Simulation summary

Calculations on Pt7Ni2 in P-31m (P = 7.5 GPa) with r²SCAN yield a mean atomic volume of 14.1 A^3/atom.
With PBEsol, we obtain for V2Pt in Fmmm (cell parameters taken from V2Ni) (remark: without LO-TO splitting) a highest Γ-point phonon frequency of 376 cm-1.
Calculations on MoPdSe4 in P21/c with r²SCAN yield an incompressibility of 107 GPa.
Calculations on Ga5P2As2Sb in R3m (biaxially strained by -0.5% in the (10-10) plane) with PBEsol0+SOC yield a theoretical energy band gap of 1.03 eV.
With r²SCAN+rVV10, we obtain for ordered ZnS0.75Se0.25 in R3m a mean atomic volume of 20.1 A^3/atom.
Calculations on ordered SrSe0.25Te0.75 in Cmmm with LDA yield a mean atomic volume of 33.2 A^3/atom.
With AM05, we obtain for Rb2YBiTe4 in P2/m a mean atomic volume of 37.8 A^3/atom.
Calculations on Sc2Se in I4/mmm (cell parameters taken from Sc2Te) with HSE06 yield a min. optical phonon freq. at Γ (imag. as negative) of 79.74 cm-1.
Calculations on Ti2Au3 in C2/m with PBEsol yield a mean atomic volume of 16.4 A^3/atom.
Calculations on RbNaBe2P2 in P4mm with r²SCAN yield a ρ of 2.619 g cm⁻³, a ⟨dNN⟩ of 2.523 angstrom, an a-axis length of 3.817 angstrom, a unit-cell parameter c of 8.199 angstrom and a mean bond length between the Be site and its 4 nearest neighbours of 2.276 angstrom.
With r²SCAN+D3(BJ), we obtain for Na2SiTeO6 in R3 a CBM effective mass of 0.54 m_e.
With LDA, we obtain for ZrP2 in P6/mmm (remark: without LO-TO splitting) a highest Γ-point phonon frequency of 281 cm-1.